Calculated properties

- Ni5AgSn2 (R3m), at 2 gigapascals: DFT-PBEsol density of states within about 0.2 eV of the Fermi energy 0.642 states/eV per atom
- MnCoCl3I (P1): DFT-PBEsol (remark: not the ground state; doubtful) hole conductivity effective mass (directional harmonic mean) 5.939 m_0
- ordered GaAs0.75Sb0.25 (R3m): DFT-PBEsol E_f -0.24 eV per atom
- Nb3MoSe2Te6 (P3m1): rev-vdW-DF2 E_f -0.49 eV per atom